SiH4 adsorbed on bare 4H-SiC(11-20), coverage 0.93 per nm², reacted: split into SiH3 (on C) and H (on Si), 1 Si-H bond opened
functional: rev-vdW-DF2//r2SCAN+rVV10
remark: the same calculation in r2SCAN+rVV10 missed its lab check; other products may be lower
reaction energy for chemisorption from the gas, with reaction at the surface (negative = exothermic): -2.81 eV

HBr adsorbed on hydroxylated bixbyite Y2O3(111), with 3.1 bridging OH per nm², coverage 0.52 per nm², reacted: split into Br (on Y) and H (on O), 1 Br-H bond opened
functional: ωB97M-V//r2SCAN+rVV10
remark: not checked against measurements; other products may be lower
reaction energy for chemisorption from the gas, with reaction at the surface (negative = exothermic): -3.14 eV

SiCl4 adsorbed on bare tetragonal SrTiO3(001), TiO2-ended, coverage 0.83 per nm², reacted: split into SiCl2 (on O and Ti) and 2 × Cl (on Ti), 2 Si-Cl bonds opened
functional: rev-vdW-DF2//r2SCAN+rVV10
remark: not checked against measurements; the real surface's reconstruction is left out; other products may be lower
reaction energy for chemisorption from the gas, with reaction at the surface (negative = exothermic): -2.95 eV

SiH2Cl2 on the bare tantalum (110) surface, coverage 0.81 per nm², reacted: split into SiH (on Ta), H (on Ta) and 2 × Cl (on Ta), 1 Si-H and 2 Si-Cl bonds opened
functional: vdW-DF2
remark: the same calculation in r2SCAN+rVV10 missed its lab check
reaction energy for chemisorption from the gas, with reaction at the surface (negative = exothermic): -4.47 eV

trisilylamine adsorbed on dried amorphous SiO2, with strained, exposed Si and 1.4 free OH per nm², coverage 0.69 per nm², reacted: split into Si2NH6 (on Si) and SiH3 (on O), 1 Si-N bond opened
functional: rev-vdW-DF2//r2SCAN+rVV10
remark: the same calculation in r2SCAN+rVV10 missed its lab check; one small patch, and a learned potential made the glass; the surface is metastable, as it has a lower form; other products may be lower
reaction energy for chemisorption from the gas, with reaction at the surface (negative = exothermic): -2.23 eV

H2S adsorbed on the bare (111) surface of Ge in a (2×2) adatom plus rest-atom reconstruction, coverage 0.60 per nm², reacted: split into SH (on Ge) and H (on Ge), 1 S-H bond opened
functional: r2SCAN+rVV10
remark: this method missed its lab check; other products may be lower
reaction energy for chemisorption from the gas, with reaction at the surface (negative = exothermic): -1.80 eV

SiH3(NiPr2) on Mo(110) precovered with 0.5 ML O in threefold hollow sites, (2×1) cell, coverage 0.89 per nm², reacted: split into SiC6H16N (on O) and H (on Mo), 1 Si-H bond opened
functional: rev-vdW-DF2
remark: not checked against measurements; other products may be lower
reaction energy for chemisorption from the gas, with reaction at the surface (negative = exothermic): -1.91 eV

SF6 adsorbed on a bare GaN(10-10) slab, coverage 1.01 per nm², reacted: split into SF3 (on N), F (on N) and 2 × F (on Ga), 3 S-F bonds opened
functional: rev-vdW-DF2//r2SCAN+rVV10
remark: not checked against measurements; other products may be lower
reaction energy for chemisorption from the gas, with reaction at the surface (negative = exothermic): -2.63 eV

Si2Cl6 adsorbed on bare rutile-phase TiO2(110), coverage 0.87 per nm², reacted: split into Si2Cl4 (on O) and 2 × Cl (on Ti), 2 Si-Cl bonds opened
functional: RPBE-D3//r2SCAN+rVV10
remark: not checked against measurements; depends on the slab's thickness; other products may be lower
reaction energy for chemisorption from the gas, with reaction at the surface (negative = exothermic): -2.65 eV

Cl2 adsorbed on silicon (100)-(2×1) terminated with one F per dimer atom, coverage 0.85 per nm², reacted: split into 2 × Cl (on Si), 1 Cl-Cl bond opened
functional: rev-vdW-DF2//r2SCAN+rVV10
remark: not checked against measurements; other products may be lower
reaction energy for chemisorption from the gas, with reaction at the surface (negative = exothermic): -3.49 eV

HCOOH on clean monoclinic HfO2(-111), coverage 0.76 per nm², reacted: split into CHO2 (on Hf) and H (on O), 1 O-H bond opened
functional: r2SCAN+rVV10
remark: other products may be lower
reaction energy for chemisorption from the gas, with reaction at the surface (negative = exothermic): -2.93 eV

CF2/α-Al2O3(0001) (clean surface), coverage 0.73 per nm², reacted: split into CF (on Al and O) and F (on Al), 1 C-F bond opened
functional: ωB97M-V//r2SCAN+rVV10
remark: not checked against measurements; other products may be lower
reaction energy for chemisorption from the gas, with reaction at the surface (negative = exothermic): -2.42 eV

CF3COOH on unpassivated NiSi(010) in Pnma notation (short axis = b), coverage 0.89 per nm², reacted: split into OH (on Si) and C2OF3 (on Ni and Si), 1 C-O bond opened
functional: rev-vdW-DF2
remark: not checked against measurements; the thin slab distorts; the surface is metastable, as it has a lower form; other products may be lower
reaction energy for chemisorption from the gas, with reaction at the surface (negative = exothermic): -2.95 eV

SiH2(NHtBu)2 adsorbed on bare Co(0001), coverage 0.68 per nm², reacted: split into SiC8H21N2 (on Co) and H (on Co), 1 Si-H bond opened
functional: vdW-DF2
remark: the same calculation in r2SCAN+rVV10 missed its lab check; other products may be lower
reaction energy for chemisorption from the gas, with reaction at the surface (negative = exothermic): -1.30 eV

NF3 adsorbed on TiN(111), with a full layer of O in the places of the next N, coverage 1.08 per nm², reacted: split into NF2 (on Ti) and F (on Ti), 1 F-N bond opened
functional: r2SCAN+rVV10
remark: not checked against measurements; an idealized termination; other products may be lower
reaction energy for chemisorption from the gas, with reaction at the surface (negative = exothermic): -3.12 eV

CH2 on the bare rhodium (111) surface, coverage 1.01 per nm², reacted: split into CH (on Rh) and H (on Rh), 1 C-H bond opened
functional: rev-vdW-DF2
remark: the same calculation in r2SCAN+rVV10 missed its lab check; other products may be lower
reaction energy for chemisorption from the gas, with reaction at the surface (negative = exothermic): -4.96 eV

SiH3(NMe2) adsorbed on hydroxylated wurtzite ZnO(10-10), with 3.0 terminal OH, 3.0 bridging OH and 3.0 H2O per nm², coverage 0.75 per nm², reacted: SiC2H10N (with H from the surface, on O)
functional: r2SCAN+rVV10
remark: not checked against measurements; other products may be lower
reaction energy for chemisorption from the gas, with reaction at the surface (negative = exothermic): -0.82 eV

Si2Cl6 on W(110) precovered with 0.5 ML O in threefold hollow sites, (2×1) cell, coverage 0.88 per nm², reacted: split into Si2Cl4 (on O and W) and 2 × Cl (on W), 2 Si-Cl bonds opened
functional: vdW-DF2
remark: not checked against measurements; other products may be lower
reaction energy for chemisorption from the gas, with reaction at the surface (negative = exothermic): -1.19 eV

AlMe2(OiPr) adsorbed on bare CoSi2(111), ending in a Si-Co-Si trilayer, coverage 0.91 per nm², reacted: split into AlC4H10O (on Co and Si) and CH3 (on Si), 1 Al-C bond opened
functional: rev-vdW-DF2
remark: not checked against measurements; counts from the monomer, though the vapour can be largely dimers; other products may be lower
reaction energy for chemisorption from the gas, with reaction at the surface (negative = exothermic): -2.77 eV

SiCl4 adsorbed on a bare AlN(10-10) slab, coverage 1.08 per nm², reacted: split into SiCl3 (on Al and N) and Cl (on Al), 1 Si-Cl bond opened
functional: HSE06-D3//r2SCAN+rVV10
remark: not checked against measurements; other products may be lower
reaction energy for chemisorption from the gas, with reaction at the surface (negative = exothermic): -3.96 eV

HCl adsorbed on bare IrO2(110), coverage 0.83 per nm², reacted: split into Cl (on Ir) and H (on O), 1 Cl-H bond opened
functional: r2SCAN+rVV10
remark: this method missed its lab check; the thin slab distorts; other products may be lower
reaction energy for chemisorption from the gas, with reaction at the surface (negative = exothermic): -3.00 eV

PH3 adsorbed on bare C54-TiSi2(001), coverage 0.64 per nm², reacted: split into PH2 (on Si and Ti) and H (on Si and Ti), 1 P-H bond opened
functional: RPBE
remark: not checked against measurements; the thin slab distorts; the surface is metastable, as it has a lower form; other products may be lower
reaction energy for chemisorption from the gas, with reaction at the surface (negative = exothermic): -0.82 eV

ZnEt2 adsorbed on bare θ-TaN(0001), ending in Ta, coverage 1.12 per nm², reacted: split into ZnC2H5 (on Ta) and C2H5 (on Ta), 1 Zn-C bond opened
functional: rev-vdW-DF2
remark: the same calculation in r2SCAN+rVV10 missed its lab check; the surface is metastable, as it has a lower form; other products may be lower
reaction energy for chemisorption from the gas, with reaction at the surface (negative = exothermic): -3.61 eV

AlCl3 adsorbed on a bare RuAl(110) slab, coverage 1.00 per nm², reacted: split into AlCl2 (on Ru) and Cl (on Al and Ru), 1 Al-Cl bond opened
functional: rev-vdW-DF2
remark: the same calculation in r2SCAN+rVV10 missed its lab check; counts from the monomer, though the vapour can be largely dimers; other products may be lower
reaction energy for chemisorption from the gas, with reaction at the surface (negative = exothermic): -2.44 eV